Formula	Space group	System	Theory	Remark	Result
clean h-La$_{2}$O$_{3}$(0001)	-	reaction La(acnac)* + Hacnac(g) → La(acnac)2* + H* (on O) (acnac = 4-iminopent-2-en-2-olate) at a top La atom (originally bonded to 6 O), periodic surface cell, 1.20 nm² in area	RPBE//r2SCAN+rVV10	not checked against measurements; crowded by its periodic images	reaction energy of the ligand's uptake 0.10 eV
Ni(PF$_{3}$)$_{4}$ adsorbate on NiAl(100), Al-terminated	-	-	rev-vdW-DF2	this method missed its lab check; some starts fell apart, so it may be short-lived	adsorption energy (negative if bound) -0.43 eV; formation energy (against Ni(s), HF(g), PH3(g) and H2(g)) -7.95 eV
CdSe	F$\bar{4}$3m	fully relaxed (111)[1$\bar{1}$0] shear deformation	r2SCAN	-	lowest phonon frequency (over a small supercell's wavevectors without the translations, negative if imaginary, at 31.5% shear strain) 0.78 THz
amorphous gallium-zinc oxide (1:1 Ga:Zn)	-	O atom (bonded to 1 Ga and 3 Zn; 3.62 Å from the defect) at interstitial H (charge -1; as a hydroxyl; nearest metals Ga at 2.5 Å, Zn at 2.6 Å, Zn at 2.8 Å, Zn at 2.8 Å and Ga at 3.1 Å)	LAK on r2SCAN geometries	such values missed their lab check; a learned potential made the glass; metals trap two of the electrons; includes a lasting rearrangement of the glass	quadrupole coupling C_Q of ¹⁷O 2.81 MHz
PtAl$_{2}$	Fm$\bar{3}$m	Ar bound to the Al vacancy, Ar surrounded by 4 Pt and 6 Al, including the cost of creating the vacancy, relative to gas-phase Ar and pure elemental Al	PBEsol on rescaled r2SCAN geometries	not checked against measurements	solution energy (without zero-point energy) 5.68 eV; solution energy (with zero-point energy from r2SCAN) 5.72 eV
HfZrO$_{4}$	Pc	$\mathrm{Y_{Hf}}$-$\mathrm{Ti_{Hf}}$, polar orthorhombic phase, Hf and Zr in alternate (001) planes, charge 0, spin 1/2, about C1 symmetry, nucleus: O with 2 Hf at 2.06 to 2.13 Å and 1 Zr at 2.18 Å, 2.7 Å from the atom with the most spin	r2SCAN on HSE06 geometries	a lower, rearranged state exists	quadrupole coupling eQVzz/h of ¹⁷O 0.80 MHz; net spin on the atom (in its Voronoi cell) 0.051 electrons
a bilayer of MoSiGeN4 (N-Si-N-Mo-N-Ge-N from the bottom) on WSi2N4 in AbBcBbA AcCbCcA stacking	-	sites lettered from the bottom, anions in capitals, strained to a common lattice	r2SCAN+rVV10	not checked against measurements	energy relative to AbBcBbA BaAcAaB stacking 86.33 meV per unit cell; interlayer spacing between the facing atomic planes 3.486 Å; electrostatic potential step (vacuum above minus below) -578.0 mV
reaction Rh(acac)3* → Rh(CH$_{3}$C(O)CHC(CH$_{2}$)O)(acac)2* + H* on Rh(111) precovered with 3.2 C$_{2}$H$_{5}$ per nm²	-	1.57 nm² cell, acac: acetylacetonate	RPBE//rev-vdW-DF2	the reactant is unbound in this method, so this means little	activation barrier from the adsorbed reactant 0.65 eV
a-InGaZnO$_{4}$ (6.9 OH/nm²)	-	band of the O-H stretch of hydrogen-bonded OH bonded to Si (one mode per cell) at the reacting site after the step O-Si(SiCl3)Cl2* + H2O → O-Si(SiCl3)Cl(OH)* + HCl (earlier: Si2Cl6 binds at O-H and loses Cl as HCl; SiCl3 = trichlorosilyl), computational cell 1.2 nm² in area	PBEsol	one small patch, and a learned potential made the glass; another conformer than in r2SCAN+rVV10; the product may have lower forms	mean length of the stretching bonds 1.025 Å
Ti diffusion along the coincidence interface of Cu(111) with Ti-terminated TiN(111)	-	matched at 4:3 surface cells, rotated by 30°, TiN strained by -2.4% and -2.4%	r2SCAN	this method missed its lab check; an idealized interface; may depend on the cell's width	activation energy including any defect formation (along [-101]) 1.61 eV; activation energy including any defect formation (along [1-21]) 1.61 eV; activation energy in the easiest direction minus the bulk's -0.26 eV; activation energy in the easiest direction minus the bulk's, plus the segregation energy -0.51 eV
RhCl2 adsorbed on Al/Rh-terminated RhAl(110) precovered with 7.9 CH per nm²	-	1.01 nm² cell	rev-vdW-DF2	the surface itself rearranges; the search may have missed a lower arrangement of the layer	shortest bond from adsorbate Rh to surface Al 2.42 Å; shortest bond from adsorbate Rh to surface Rh 2.75 Å; shortest bond from adsorbate Cl to surface Al 2.29 Å; longest Rh-Cl bond length within the adsorbate 2.45 Å
Al$_{7}$BN$_{8}$	Cm	$\mathrm{Re_{Al}}$, atomically ordered alloy, substitution at the 4b Wyckoff site, 4 neighbouring N atoms, average site–N distance 1.90 Å	G₀W₀@r2SCAN + r2SCAN relaxation energies	spin-orbit coupling matters here, and is left out; less sure for a partly filled d or f shell; the host's gap may be too narrow; not converged with the cell's size; not checked against measurements	transition level above valence band (+1/0) 3.46 eV
single-layer WSe$_{2}$ nanosheet	-	one impact of a neutral 25 eV H atom, normal incidence, aimed 0.1 Å from the highest W atom, path passing 1.84 Å from one top Se and 1.87 Å from another, slab at 0 K, depth below the host's highest atom (negative above)	r2SCAN molecular dynamics	one trajectory, not a mean	distance from the projectile to its nearest atom (at 0.1 fs) 3.15 Å; distance from the projectile to its nearest atom (at 1 fs) 2.67 Å; distance from the projectile to its nearest atom (at 1.9 fs) 2.25 Å; distance from the projectile to its nearest atom (at 2.9 fs) 1.96 Å; distance from the projectile to its nearest atom (at 3.8 fs) 1.71 Å; distance from the projectile to its nearest atom (at 4.7 fs) 1.09 Å
an N vacancy near the interface of Si3N4 on the polar faces of Al0.25Ga0.75N	-	5.0 Å into the amorphous Si3N4 from interface 1, the metal face, (0001), of Al0.25Ga0.75N against Si3N4, at a site bonded to 3 Si, Fermi level at the VBM of Al0.25Ga0.75N, against N2 molecules	HISS	one site in one model; includes a wider rearrangement of the stack; not checked against measurements	formation energy (charge +1) -3.66 eV; formation energy (charge 0) -0.63 eV; formation energy (charge -1) 3.09 eV
Al in place of Si at the coincidence phase boundary where Si-terminated NiSi$_{2}$(111) meets Si-terminated 3C-SiC(111)	-	solute coverage 1 atom per 1.13 nm², 9:13 coincidence cell, 13.9° rotation, SiC strained 2.9% and 2.9%	r2SCAN	this method missed its lab check; an idealized interface, with no sites tried inside the SiC; the conductor would break within itself first	Rice-Wang change in the work of separation per solute atom (negative if embrittling) (solute on the NiSi2 fracture surface) -0.14 eV; change in the work of separation per area (solute on the NiSi2 fracture surface) -0.02 J/m²
hydroxylated anatase TiO$_{2}$ (001) facet with 4.7 singly coordinated OH groups per nm²	-	adsorbed product of the step O-H* + O-TiI3* → (O)2TiI2* + HI (earlier: TiI4 binds at O-H and loses I as HI), coverage = 0.78/nm2	r2SCAN on r2SCAN+rVV10 geometries	the real surface's full reconstruction is left out; the product may have lower forms	shift of the vacuum level by the adsorbate (relative to the adsorbate-free surface) 0.16 eV
amorphous indium-gallium oxide (1:2 In:Ga)	-	H atom (of a hydroxyl; nearest O at 0.976 and 2.05 Å; its O has Ga at 1.92 Å (which has 4 O), In at 2.13 Å (6 O)) at interstitial H (charge +1; as a hydroxyl; nearest metals Ga at 2.5 Å, In at 2.6 Å, Ga at 2.7 Å, Ga at 2.8 Å and In at 3.2 Å)	LAK on r2SCAN geometries	such values missed their lab check, which had only other elements; a learned potential made the glass	quadrupole coupling C_Q of ²H 0.260 MHz; field-gradient asymmetry η 0.08
clean monoclinic HfO$_{2}$(001) slab	-	C atom (bonded to 2 O, and to O and Hf of the surface) of intact adsorbed CO2, coverage = 0.95/nm2	HSE06 ΔSCF on r2SCAN+rVV10 geometries	its lab check passed, but had no case like this; the surface is metastable, as it has a lower form; less sure, as electrons probably drifted into a level that the hole pulls down	core-level C 1s binding energy (from the vacuum level of the adsorbate-free surface, calibrated to one measured line) 296.18 eV
amorphous In-Ga-Zn-O (In:Ga:Zn = 3:1:1)	-	O atom (bonded to 3 In; 2.64 Å from the defect) at interstitial H (charge -1; as a hydroxyl; nearest metals In at 2.6 Å, Zn at 2.8 Å, In at 2.8 Å, In at 2.9 Å and In at 3.0 Å)	r2SCAN	such values missed their lab check; a learned potential made the glass; it may ionize in a larger cell; metals trap two of the electrons, and in HSE06 such forms are almost never as stable as charge +1; includes a lasting rearrangement of the glass	quadrupole coupling C_Q of ¹⁷O 5.76 MHz; field-gradient asymmetry η 0.49
amorphous indium-zinc oxide (1:5 In:Zn)	-	O atom (bonded to 1 In and 3 Zn; 2.77 Å from the defect) at interstitial H (charge +1; as a hydroxyl; nearest metals Zn at 2.3 Å, Zn at 2.4 Å, Zn at 2.5 Å, Zn at 2.6 Å and Zn at 3.1 Å)	r2SCAN	not checked against measurements; a learned potential made the glass; without the cell's charged background, about 0.2 eV higher per unit of positive charge; with the core hole its sign may differ	initial-state O 1s binding-energy shift (relative to its element's mean in the defect-free film) 0.34 eV; initial-state O 1s binding-energy shift (relative to the same atom without the defect) 0.23 eV
CuAu-I GaAlAs$_{2}$	-	$\mathrm{Ce_{Al}}$, chemically ordered alloy	r2SCAN with HSE06 band edges	less sure for a partly filled d or f shell; not checked against measurements	transition level above valence band (+1/0) 0.28 eV; transition level below conduction band (+1/0) 1.57 eV
bixbyite In$_{2}$O$_{3}$	-	$\mathrm{F_{i}}$	r2SCAN	the guest may have taken a host atom's site	distance from the F atom to its nearest neighbour, In (charge +1) 2.23 Å
protolytic elimination of HBr from WBr₂F₃ + HF to form WBrF₄ in the gas phase	-	-	PW6B95-D3(BJ)//ωB97X-D3(BJ)	the same calculation in ωB97M-V missed its lab check on activation energies; the saddle lies below the separated products; strong spin-orbit coupling is left out	activation enthalpy at 298 K (from separated reactants, doublet path) -13.6 kJ/mol
a shorted capacitor of polar (Pca21) ZrO2 (001) between Ru(0001) electrodes	-	8 cation planes thick, hcp Ru strained to fit the film, abrupt single-domain model, polarization counted from cubic fluorite	TASK on r2SCAN+rVV10 geometries	not checked against measurements; the electrode is strained by up to 5.5%	out-of-plane electric field in the film (negative if it opposes the polarization) 3.0 MV/cm